crystal & system & theory & remark & result \\
\hline
the reaction Ir(acac)3* → Ir(CH3C(O)CC(CH3)O)(acac)2* + H* on Ir(211) precovered with 5.5 NH per nm² & 1.82 nm² cell, acac: acetylacetonate & harmonic transition-state theory on optB88-vdW//rev-vdW-DF2 & the same calculation in rev-vdW-DF2 missed its lab check on clean surfaces' barriers; the layer rearranges into a higher form than its reference, and a lower one may exist; the search may have missed a lower arrangement of the layer; may be too fast, as any rise to the separated fragments isn't counted & log10 of the forward rate constant in s⁻¹ (200 °C) 4.7; log10 of the forward rate constant in s⁻¹ (300 °C) 6.1; log10 of the forward rate constant in s⁻¹ (400 °C) 7.2 \\
the reaction Mo((CH3)3CN)2Cl2* → Mo((CH3)3CN)Cl2* + (CH3)3CN* on Mo(110) precovered with 3.4 C2H5 per nm² & 1.75 nm² cell & harmonic transition-state theory on optB88-vdW//rev-vdW-DF2 & the same calculation in rev-vdW-DF2 missed its lab check on clean surfaces' barriers; it may split as it lands; may be too fast, as any rise to the separated fragments isn't counted & log10 of the forward rate constant in s⁻¹ (200 °C) 3.6; log10 of the forward rate constant in s⁻¹ (300 °C) 5.0; log10 of the forward rate constant in s⁻¹ (400 °C) 6.0 \\
the reaction Ru(C2H5)Cp(CO)2* → Ru(cyclo[CCHCHCHCH])(C2H5)(CO)2* + H* on Ru(0001) precovered with 10.1 O per nm² & 1.59 nm² cell & harmonic transition-state theory on r²SCAN+rVV10//rev-vdW-DF2 & the same calculation in rev-vdW-DF2 missed its lab check on clean surfaces' barriers; may be too fast, as any rise to the separated fragments isn't counted & log10 of the forward rate constant in s⁻¹ (200 °C) 0.5; log10 of the forward rate constant in s⁻¹ (300 °C) 3.0; log10 of the forward rate constant in s⁻¹ (400 °C) 4.9 \\
Al(CH3)F(ads) → Al(CH3)(ads) + F(ads) on Al-terminated NiAl(100) & - & harmonic transition-state theory on RPBE//rev-vdW-DF2 & - & log10 of the forward rate constant in s⁻¹ (200 °C) 9.5; log10 of the forward rate constant in s⁻¹ (300 °C) 10.1; log10 of the forward rate constant in s⁻¹ (400 °C) 10.5; log10 of the backward rate constant in s⁻¹ (300 °C, per site at unit coverages) 4.9 \\
reaction Al(CH3CH(CH2)CH3)3Cl* → Al(CH3CH(CH2)CH3)2Cl* + CH3CH(CH2)CH3* on Al/Cu-terminated θ-CuAl2(101) & - & harmonic transition-state theory on optB88-vdW//rev-vdW-DF2 & the same calculation in rev-vdW-DF2 missed its lab check on barriers & log10 of the forward rate constant in s⁻¹ (200 °C) 8.9; log10 of the forward rate constant in s⁻¹ (300 °C) 9.5; log10 of the forward rate constant in s⁻¹ (400 °C) 9.9; log10 of the backward rate constant in s⁻¹ (300 °C, per site at unit coverages) 2.6 \\
HfHNF* → HfHF* + N* on the Hf/N-terminated HfN(100) surface & - & harmonic transition-state theory on rev-vdW-DF2 & this method missed its lab check on barriers & log10 of the forward rate constant in s⁻¹ (200 °C) -20.2; log10 of the forward rate constant in s⁻¹ (300 °C) -14.4; log10 of the forward rate constant in s⁻¹ (400 °C) -10.4; log10 of the backward rate constant in s⁻¹ (300 °C, per site at unit coverages) 7.7 \\
the reaction Rh(EtCp)(chd)* → Rh(cyclo[C(CHCH3)CHCHCHCH])(chd)* + H* on Rh(211) precovered with 7.9 NH per nm² & 1.78 nm² cell, chd: 1,3-cyclohexadiene & harmonic transition-state theory on RPBE//rev-vdW-DF2 & may be too fast, as any rise to the separated fragments isn't counted; the reactant is unbound in this method, so this means little & log10 of the forward rate constant in s⁻¹ (200 °C) 2.7; log10 of the forward rate constant in s⁻¹ (300 °C) 4.4; log10 of the forward rate constant in s⁻¹ (400 °C) 5.5 \\
elementary step SiN(CH3)2* + H* → HN(CH3)2* + Si* on CoSi2(110) with mixed Co/Si termination & - & harmonic transition-state theory on RPBE//rev-vdW-DF2 & the saddle is only one stage's, and another may be higher; DFT didn't follow the whole path & log10 of the forward rate constant in s⁻¹ (200 °C, per site at unit coverages) 1.4; log10 of the forward rate constant in s⁻¹ (300 °C, per site at unit coverages) 3.4; log10 of the forward rate constant in s⁻¹ (400 °C, per site at unit coverages) 4.9; log10 of the backward rate constant in s⁻¹ (300 °C, per site at unit coverages) 9.3 \\
the reaction cyclo[CH2CH2CH2CH2CH2CH2CH2CH]* → cyclo[CH2CH2CH2CH2CH2CH2CHCH]* + H* on Pt(111) & - & harmonic transition-state theory on RPBE//rev-vdW-DF2 & - & log10 of the forward rate constant in s⁻¹ (200 °C) 7.7; log10 of the forward rate constant in s⁻¹ (300 °C) 8.7; log10 of the forward rate constant in s⁻¹ (400 °C) 9.4; log10 of the backward rate constant in s⁻¹ (300 °C, per site at unit coverages) 5.1 \\
reaction [CH3][N]1[Si]2[N]([CH3])[C]12[CH3]* → cyclo[C(CH3)(NCH3)N(CH3)Si]* on Ni/Si-terminated NiSi(010) (axes b < a < c) & - & harmonic transition-state theory on rev-vdW-DF2 & this method missed its lab check on barriers; further bonds break past the saddle & log10 of the forward rate constant in s⁻¹ (200 °C) 7.8; log10 of the forward rate constant in s⁻¹ (300 °C) 8.3; log10 of the forward rate constant in s⁻¹ (400 °C) 8.7 \\
reaction (Cp)* → CHCHCHCHCH* on Si-terminated Mo5Si3(110) & - & harmonic transition-state theory on optB88-vdW//rev-vdW-DF2 & the same calculation in rev-vdW-DF2 missed its lab check on barriers & log10 of the forward rate constant in s⁻¹ (200 °C) 6.4; log10 of the forward rate constant in s⁻¹ (300 °C) 7.5; log10 of the forward rate constant in s⁻¹ (400 °C) 8.4; log10 of the backward rate constant in s⁻¹ (300 °C) 4.6 \\
CH4* ⟶ CH3* + H* on a 7.8 nm⁻² CH3-precovered, Si-terminated NbSi2(10-12) surface & supercell area of 1.53 nm² & harmonic transition-state theory on r²SCAN+rVV10//rev-vdW-DF2 & the same calculation in rev-vdW-DF2 missed its lab check on clean surfaces' barriers; the surface itself rearranges; may include a further rebuilding of the surface & log10 of the forward rate constant in s⁻¹ (200 °C) -2.9; log10 of the forward rate constant in s⁻¹ (300 °C) -0.7; log10 of the forward rate constant in s⁻¹ (400 °C) 0.8; log10 of the reaction probability per collision from the gas (300 °C, if the layer doesn't block it) -12.4 \\
elementary step SiH3Cl(ads) → SiH2Cl(ads) + H(ads) on CsCl-structured RuSi(110) terminated by both Ru and Si, at PF3 precoverage of 3.1 nm⁻² & supercell area of 0.97 nm² & harmonic transition-state theory on rev-vdW-DF2 & this method missed its lab check on clean surfaces' barriers; it may split as it lands & log10 of the forward rate constant in s⁻¹ (200 °C) 11.1; log10 of the forward rate constant in s⁻¹ (300 °C) 11.4; log10 of the forward rate constant in s⁻¹ (400 °C) 11.7 \\
CH2CHCC* dissociation to CHCHCC* and H* on C54-phase TiSi2(131) with mixed Si/Ti termination (indexed with a < b < c) & - & harmonic transition-state theory on optB88-vdW//rev-vdW-DF2 & the same calculation in rev-vdW-DF2 missed its lab check on barriers & log10 of the forward rate constant in s⁻¹ (200 °C) 6.4; log10 of the forward rate constant in s⁻¹ (300 °C) 7.5; log10 of the forward rate constant in s⁻¹ (400 °C) 8.2; log10 of the backward rate constant in s⁻¹ (300 °C, per site at unit coverages) 8.8 \\
reaction cyclo[CH2CH2CH2CH2CH]* → cyclo[CH2CH2CH2CHCH]* + H* on Mo/Si-terminated tetragonal MoSi2(110) & - & harmonic transition-state theory on RPBE//rev-vdW-DF2 & only an estimate, as no saddle converged & log10 of the forward rate constant in s⁻¹ (200 °C) 6.8; log10 of the forward rate constant in s⁻¹ (300 °C) 7.9; log10 of the forward rate constant in s⁻¹ (400 °C) 8.6; log10 of the backward rate constant in s⁻¹ (300 °C, per site at unit coverages) 9.7 \\
the reaction RuCl2(CO)3* → RuCl2(CO)2* + CO* on Al-terminated RuAl(100) precovered with 5.6 CH3 per nm² & 1.07 nm² cell & harmonic transition-state theory on r²SCAN+rVV10//rev-vdW-DF2 & the same calculation in rev-vdW-DF2 missed its lab check on clean surfaces' barriers; the layer rearranges into a higher form than its reference, and a lower one may exist; may be too fast, as any rise to the separated fragments isn't counted & log10 of the forward rate constant in s⁻¹ (200 °C) 2.6; log10 of the forward rate constant in s⁻¹ (300 °C) 4.6; log10 of the forward rate constant in s⁻¹ (400 °C) 6.0 \\
reaction Al(C2H5)* → Al* + C2H5* on Al-terminated Al3Ti(110) precovered with 10.7 C per nm² & supercell area of 1.4 nm² & harmonic transition-state theory on r²SCAN+rVV10//rev-vdW-DF2 & the same calculation in rev-vdW-DF2 missed its lab check on clean surfaces' barriers; the surface itself rearranges; the layer has a lower arrangement that the search missed; may include a further rebuilding of the surface & log10 of the forward rate constant in s⁻¹ (200 °C) 5.5; log10 of the forward rate constant in s⁻¹ (300 °C) 6.7; log10 of the forward rate constant in s⁻¹ (400 °C) 7.5 \\